Simulation summary

r2SCAN+D4+SOC run on BiSbTe3 [R3m], 2D form, 1 ML (remark: doubtful: it includes the strain energy of another functional's geometry) finished: energy of formation = -0.10 eV/atom
PET-OMat-S (machine-learned potential) run on HfVSe4 [P2/m], 2D form, 1 ML (remark: doubtful: it includes the strain energy of another functional's geometry) finished: energy of formation = -0.96 eV/atom
SevenNet-0 (machine-learned potential) run on Al2InGa9N12 [Cm] finished: energy of formation = -0.62 eV/atom
DFT-PBE run on AlBAsSb [R3m] finished: energy of formation = 0.34 eV/atom
MACE-MPA-0 (machine-learned potential) run on rhombohedral LaGaO3 [R-3c] finished: energy of formation = -2.84 eV/atom
DFT-PBEsol run on ScGaAl6N8 [P1] finished: energy of formation = -1.39 eV/atom
r2SCAN+D4 run on Sb3GaSe4Te2 [Cm], sheet, 1 layer (remark: doubtful: it includes the strain energy of another functional's geometry) finished: energy of formation = -0.21 eV/atom
PET-MAD-S 1.6 (machine-learned potential) run on ZrSc5VTe2 [Amm2] finished: energy of formation = -0.63 eV/atom
DFT-r2SCAN run on Hf2TiVO8 [Cm] finished: energy of formation = -3.40 eV/atom
PBE+D3(BJ) run on NbW3Se2S2Te4 [Pm] finished: energy of formation = -0.45 eV/atom
DFT-PBE run on rutile HfO2 [P42/mnm] finished: energy of formation = -3.60 eV/atom; vs experimental value: HfO2 (phase not stated): formation enthalpy -1113 kJ/mol, or -3.845 eV/atom (298 K)
PBE+D3(BJ) run on La2PI2 [P-3m1] finished: energy of formation = -1.79 eV/atom
DFT-PBE run on TaNb3O10 [Pm] (remark: doubtful: it includes the strain energy of another functional's geometry) finished: energy of formation = -2.69 eV/atom
MACE-MPA-0 (machine-learned potential) run on Cs2Se3 [Cmc21] finished: energy of formation = -0.85 eV/atom
DFT-PBE run on LiAgPdH2 [Cmcm] (remark: doubtful: it relaxed to a cell whose proportions differ from the given one's by over 8%) finished: energy of formation = -0.18 eV/atom
optB88-vdW run on WMoS2Te2 [Pm] (remark: doubtful: it includes the strain energy of another functional's geometry) finished: energy of formation = -0.42 eV/atom
rev-vdW-DF2 run on Ge2SSe [Pmn2_1] finished: energy of formation = -0.32 eV/atom
PET-OMat-S (machine-learned potential) run on BeZn2S2Se [P3m1] finished: energy of formation = -0.77 eV/atom
LAK run on Mo3Al3SiGe2 [C2] (remark: doubtful: it includes the strain energy of another functional's geometry) finished: energy of formation = -0.28 eV/atom
DFT-PBEsol run on CdCr2Se4 spinel finished: energy of formation = -0.50 eV/atom
DFT-PBEsol run on RhTe2 [Pnnm] (remark: doubtful) finished: energy of formation = -0.36 eV/atom
DFT-PBE run on Ga3AlO6 [Cm] (remark: doubtful: it includes the strain energy of another functional's geometry) finished: energy of formation = -2.22 eV/atom
PBE+D3 run on rock-salt AgCl [Fm-3m] (remark: doubtful: it includes the strain energy of another functional's geometry) finished: energy of formation = -0.50 eV/atom; vs experimental value: formation enthalpy -126.1 kJ/mol (298 K)
DFT-PBEsol run on RuNiGe2 [P2_1] finished: energy of formation = -0.34 eV/atom